Computed values

- CuGaI4 (I-4): r²SCAN+rVV10 and r²SCAN (remark: signs depend on the cell's orientation) piezoelectric stress coefficient (e14) -0.01 C/m², piezoelectric stress coefficient (e15) 0.03 C/m², piezoelectric stress coefficient (e31) 0.01 C/m², piezoelectric stress coefficient (e36) -0.07 C/m²
- Mo3Te4Se2 (P-6m2): r²SCAN+rVV10 nearest neighbours (Mo–Se) 2.56 Å, nearest neighbours (Mo–Te) 2.71 Å
- Ta₂BaK₂O₇ (No. 139), T = 300 K: r2SCAN median speed (heat carriers along the worst direction) 2.3 km/s, median lifetime (heat carriers along the worst direction) 150 ps
- Al₃Pd₅ (No. 55): r2SCAN highest phonon frequency 346 cm-1, mean phonon frequency 180 cm-1, Debye temperature of the mean phonon frequency 345 K, widest phonon gap 29 cm-1, zero point energy 33.5 meV/atom, isochoric specific heat at 298 K 0.303 J/(g K)
- Zr₃Si₂ (No. 127): r2SCAN phonon-limited resistivity at 300 K 34.0 μΩ cm
- CaSi2B2O8 (Pnma): r2SCAN mean on site force constant (Ca) 102 N/m, mean on site force constant (Si) 784 N/m, mean on site force constant (B) 490 N/m, mean on site force constant (O) 394 N/m
- Ga₂Mg₂S₅ (No. 164), T = 300 K: r²SCAN+rVV10 frequency below which heat is carried in 100 nm grains (50%) 94 cm-1, frequency below which heat is carried in 100 nm grains (90%) 174 cm-1
- BiAs₂S₄ (No. 1): r²SCAN+rVV10 and r²SCAN strongest Raman line 98 cm-1, strongest Raman line percent of area 6, strongest Raman line efficiency 2700 ×10⁻⁹ per cm per sr, total Raman efficiency 49000 ×10⁻⁹ per cm per sr, mean electronic permittivity 9.54
- CaMn(HAsO4)2·2H2O (P-1): HSE06 electronic permittivity 2.64, refractive index 1.63, birefringence 0.030, reflectance below the gap 0.057, electronic polarisability 18.1 Å³ per formula unit; vs experimental value: refractive index 1.618 (fluckite, at 589 nm, least principal value)
- RbAlN₄H₈ (No. 85), electron carriers: HSE06+SOC highest power factor over relaxation time (300 K) 2.7 ×10¹⁰ W/(m K² s), highest power factor over relaxation time (600 K) 7.6 ×10¹⁰ W/(m K² s), highest power factor over relaxation time (900 K) 14 ×10¹⁰ W/(m K² s)
- PtPbF₆ (No. 166), electron carriers: r²SCAN+SOC Seebeck coefficient at 300 K (doping 1e+18 per cm³) -448 μV/K, Seebeck coefficient at 300 K (doping 1e+19 per cm³) -255 μV/K, Seebeck coefficient at 300 K (doping 1e+20 per cm³) -100 μV/K, Seebeck coefficient at 300 K (doping 1e+21 per cm³) -45 μV/K
- Ba₅OS₄ (No. 79): r²SCAN and r²SCAN+rVV10 largest Pockels coefficient 3.78 pm/V, largest n3r 34.6 pm/V, largest n3r over the permittivity along the field 1.62 pm/V
- ZrV2O7 (Pa-3): r2SCAN vibrational free energy (50 K) 72 meV/atom, vibrational free energy (100 K) 69 meV/atom, vibrational free energy (200 K) 58 meV/atom, vibrational free energy (298 K) 39 meV/atom, vibrational free energy (600 K) -54 meV/atom, vibrational free energy (1000 K) -231 meV/atom
- CuDyBaTe₃ (No. 63): r²SCAN+rVV10 and r²SCAN electron Frohlich coupling 1.25, electron polaron binding 21 meV, electron polaron mass 0.62 m_e, hole Frohlich coupling 1.10, hole polaron binding 19 meV, hole polaron mass 0.45 m_e
- W₂BiKO₈ (No. 15): r2SCAN strongest infrared line 741 cm-1, strongest infrared line's intensity 3037 km/mol, total infrared intensity 15008 km/mol, highest polar longitudinal frequency 935 cm-1
- CoLa₂BaS₅ (No. 140), T = 300 K: r2SCAN frequency below which heat is carried in 100 nm grains (50%) 50 cm-1, frequency below which heat is carried in 100 nm grains (90%) 154 cm-1
- Ti3B4 (Immm): r2SCAN calculated band gap 0.00 eV
- C (R-3m), holes: HSE06+SOC Seebeck coefficient at 300 K (doping 1e+18 per cm³) -3 μV/K, Seebeck coefficient at 300 K (doping 1e+19 per cm³) 8 μV/K, Seebeck coefficient at 300 K (doping 1e+20 per cm³) 55 μV/K
- FeGe₄P₄ (No. 1): r2SCAN (remark: signs depend on the cell's orientation) Pockels coefficient (r43) 0.53 pm/V, Pockels coefficient (r21) 0.50 pm/V, Pockels coefficient (r62) 0.46 pm/V, Pockels coefficient (r23) 0.45 pm/V, Pockels coefficient (r51) 0.37 pm/V, Pockels coefficient (r31) 0.32 pm/V
- SrNi12B6 (R-3m): r2SCAN mean on site force constant (Sr) 90 N/m, mean on site force constant (Ni) 196 N/m, mean on site force constant (B) 166 N/m
- SnAlCuS₄ (No. 74): r2SCAN vibrational free energy (50 K) 42 meV/atom, vibrational free energy (100 K) 40 meV/atom, vibrational free energy (200 K) 26 meV/atom, vibrational free energy (298 K) 3 meV/atom, vibrational free energy (600 K) -109 meV/atom, vibrational free energy (1000 K) -316 meV/atom
- AuBa₂N (No. 166): HSE06+SOC undoped conductivity over relaxation time (600 K) 0.0018 ×10¹⁸ per Ω m s, undoped conductivity over relaxation time (900 K) 0.066 ×10¹⁸ per Ω m s
- In₂Sr₃As₄ (No. 58): r²SCAN+rVV10 highest phonon frequency 227 cm-1, highest longitudinal phonon frequency at gamma 227 cm-1, mean phonon frequency 127 cm-1, Debye temperature of the mean phonon frequency 244 K, widest phonon gap 0 cm-1, zero point energy 23.6 meV/atom
- spinel Cu2GeO4 (I41/amd), at 600 K: r2SCAN frequency below which heat is carried (50%) 81 cm-1, frequency below which heat is carried (90%) 208 cm-1